{"formula": "CuCo2Nb", "sg": "Fm-3m, no. 225", "case": "Ni on the Cu site, 1-in-8 replacement", "xc": "HLE17", "density of electronic states g(E) within roughly 0.4 eV on either side of the Fermi level [states/eV per atom]": 0.619}
{"formula": "Fe6CaGe6", "sg": "P6/mmm, no. 191", "case": "Ru on the Fe site, 1-in-18 replacement", "xc": "HSE06", "remark": "doubtful: the run may have ended in a false, metastable or unconverged electronic or spin state", "density of electronic states g(E) within roughly 0.4 eV on either side of the Fermi level [states/eV per atom]": 0.238, "spin polarisation of the electronic states near the Fermi level [%]": -7.25, "total spin magnetic moment of the cell [μB]": 1.552, "highest spin moment of any atom [μB]": 2.843}
{"formula": "SnNi4Sr2As3", "sg": "P-4m2, no. 115", "xc": "r2SCAN+rVV10", "density of electronic states g(E) within roughly 0.4 eV on either side of the Fermi level [states/eV per atom]": 0.600}
{"formula": "ordered TaMoSe2.5Te1.5", "sg": "P3m1, no. 156", "case": "neutral Se-site vacancy (site 2 of 5), supercell of 36 atoms", "xc": "r2SCAN", "density of electronic states g(E) within roughly 0.4 eV on either side of the Fermi level [states/eV per atom]": 0.272, "spin polarisation of the electronic states near the Fermi level [%]": -20.96, "total spin magnetic moment of the cell [μB]": 4.973, "highest spin moment of any atom [μB]": 0.465}
{"formula": "Ta9As2Te16", "sg": "P1, no. 1", "case": "dopants far apart", "xc": "rev-vdW-DF2", "density of electronic states g(E) within roughly 0.4 eV on either side of the Fermi level [states/eV per atom]": 0.427}
{"formula": "rhombohedral perovskite CuLaO3", "case": "Al on the Cu site, 1-in-8 replacement", "xc": "r2SCAN", "density of electronic states g(E) within roughly 0.4 eV on either side of the Fermi level [states/eV per atom]": 0.264}
{"formula": "HfFePtAl", "sg": "F-43m", "xc": "HSE12s", "density of electronic states g(E) within roughly 0.4 eV on either side of the Fermi level [states/eV per atom]": 0.699, "spin polarisation of the electronic states near the Fermi level [%]": -45.43, "highest spin moment of any atom [μB]": 2.573}
{"formula": "Mn3V4GdO12", "sg": "Im-3, no. 204", "xc": "r2SCAN", "density of electronic states g(E) within roughly 0.4 eV on either side of the Fermi level [states/eV per atom]": 0.350, "spin polarisation of the electronic states near the Fermi level [%]": 99.75, "highest spin moment of any atom [μB]": 6.797}
{"formula": "Mo3TiN4", "sg": "P63/mmc, no. 194", "case": "O on the N site (next to 6 Mo), 1-in-16 replacement", "xc": "PBEsol", "density of electronic states g(E) within roughly 0.4 eV on either side of the Fermi level [states/eV per atom]": 0.454}
{"formula": "Fe2Co5Ni3", "sg": "P3m1", "xc": "rev-vdW-DF2", "density of electronic states g(E) within roughly 0.4 eV on either side of the Fermi level [states/eV per atom]": 1.399, "spin polarisation of the electronic states near the Fermi level [%]": -23.63, "highest spin moment of any atom [μB]": 2.046}
{"formula": "famatinite-type Cu3AsSe4", "xc": "LDA (VWN)", "density of electronic states g(E) within roughly 0.4 eV on either side of the Fermi level [states/eV per atom]": 0.390}
{"formula": "SnCuCa", "sg": "P31m, no. 157", "case": "neutral Ca-site vacancy, supercell of 27 atoms", "xc": "PBEsol", "density of electronic states g(E) within roughly 0.4 eV on either side of the Fermi level [states/eV per atom]": 0.482}
{"formula": "Au2IrSc", "sg": "P4/mmm, no. 123", "case": "La on the Sc site, 1-in-8 replacement", "xc": "SG4", "density of electronic states g(E) within roughly 0.4 eV on either side of the Fermi level [states/eV per atom]": 0.201}
{"formula": "AlCr2Ti2C3 MAX phase", "xc": "AM05", "density of electronic states g(E) within roughly 0.4 eV on either side of the Fermi level [states/eV per atom]": 0.581, "spin polarisation of the electronic states near the Fermi level [%]": 13.76, "highest spin moment of any atom [μB]": 0.740}
{"formula": "Nb24Te7Br", "sg": "Cmmm, no. 65", "case": "dopants far apart", "xc": "HSE06", "density of electronic states g(E) within roughly 0.4 eV on either side of the Fermi level [states/eV per atom]": 0.469}
{"formula": "NbTi2SiC4", "sg": "P3m1", "xc": "PBEsol", "density of electronic states g(E) within roughly 0.4 eV on either side of the Fermi level [states/eV per atom]": 0.330}